Computed values

LDA run on praseodymium ruthenium carbide PrRu3C2 in #191 finished: spin polarization near the Fermi level = 83.11 %, largest on-site spin moment = 1.813 Bohr magnetons
PBEsol run on cerium titanium aluminum oxide Ce2TiAlO6 in #123 finished: spin polarization near the Fermi level = 97.80 %, largest on-site spin moment = 1.042 Bohr magnetons
TPSS run on cubic monostrontium ruthenate in #221 finished: spin polarization near the Fermi level = -20.41 %
r2SCAN run on ZrVN2 in P4/mmm (remark: doubtful) finished: spin polarization near the Fermi level = 48.65 %, largest on-site spin moment = 1.791 Bohr magnetons
PBE run on Sr2TiRuO6 in I4/m finished: spin polarization near the Fermi level = -99.62 %, largest on-site spin moment = 1.063 Bohr magnetons
AM05 run on iron palladium nickel silicide Fe3Pd4Ni2Si3 in #164, on the lattice of Fe3Co4Ni2Si3 finished: spin polarization near the Fermi level = -50.12 %, largest on-site spin moment = 2.172 Bohr magnetons
RPBE run on Cu2RhCoAl4 in P4/mmm finished: spin polarization near the Fermi level = -18.65 %, largest on-site spin moment = 0.552 Bohr magnetons